DFT results

Compound, Symmetry, Method, Remark, Energy of formation [eV/atom], experiment
Mo2GaC MAX phase, -, r²SCAN, -, -0.2, -
MgPb2SnTe2S2, P2/m, TM, -, -0.5, -
Hf2MoNi, P4/mmm, MACE-MPA-0 (machine-learned potential), -, -0.3, -
silver cyanide (AgCN), P6mm, RPA@r2SCAN, -, 0.5, "AgCN (trigonal, R3m): formation enthalpy 146 kJ/mol, or 0.504 eV/atom (298 K)"
potassium trichloride (KCl3), R-3m, r²SCAN, -, -1.1, -
Mo3Ni, Pm-3n, LDA, doubtful: it includes the strain energy of another functional's geometry, 0.0, -
ordered LaGe0.5Si0.5, Pmc2_1, PBEsol, -, -0.8, -
AgZnGaSe3, Cm, MACE-MPA-0 (machine-learned potential), -, -0.5, -
CsAlSe2, Ama2, r²SCAN, -, -1.4, -
BaFe2PAs, I4mm, PBEsol, -, -0.8, -
CsLiGeF6, P312, HSE06, -, -2.9, -
YTeI, Pmmn, r2SCAN+rVV10, -, -1.8, -
CsKLiP, R3m, PBEsol, -, -0.3, -
LiPbBr3, P2_1/m, r²SCAN, -, -1.4, -
Li2AcBSeS3, Cm, r²SCAN, -, -1.5, -
TiSSe, P-3m1, PET-MAD-S 1.6 (machine-learned potential), doubtful: it includes the strain energy of another functional's geometry, -1.4, -
InGa3SbAs3, Pm, SG4, -, -0.2, -
Cs2KNb3O9, P3m1, LAK, doubtful: it includes the strain energy of another functional's geometry, -2.7, -
MgZrZn2, Fm-3m, r²SCAN, -, -0.2, -
ZrCuGa, P-6m2, rev-vdW-DF2, -, -0.5, -
KFePb2O6, R3, HSE06, not the ground state; doubtful: it relaxed to a cell whose proportions differ from the given one's by over 8%, -1.0, -
WAl5, R32, r²SCAN, -, -0.2, -
InGaB2Sb4, Amm2, mBEEF, -, 0.3, -
NbW3Ru2C3, P3m1, PET-MAD-S 1.6 (machine-learned potential), -, 0.1, -